Calculated properties

Within r²SCAN with independent particles and HSE06's gap, where absorption reaches 1 per μm, rhombohedral RbKBi2O6 in R3 (gap: HSE06, wavelength: 589, thickness: 500) (remark: by direct transitions alone, 0.27 eV above the indirect gap) is found to have an E(α = 1 μm⁻¹) of 2.85 eV.
Within r²SCAN+rVV10 with independent particles and HSE06's gap, where absorption reaches 1 per μm, Ca3Be4Zn2As6 in P-3m1 (gap: HSE06, wavelength: 589, thickness: 500) (remark: by direct transitions alone, 1.39 eV above the indirect gap) is found to have an E(α = 1 μm⁻¹) of 2.51 eV.
Within r²SCAN with independent particles and HSE06's gap, where absorption reaches 1 per μm, zircon-type tantalum orthoborate (gap: HSE06, wavelength: 589, thickness: 500) (remark: by direct transitions alone, 0.18 eV above the indirect gap) is found to have an E(α = 1 μm⁻¹) of 5.43 eV.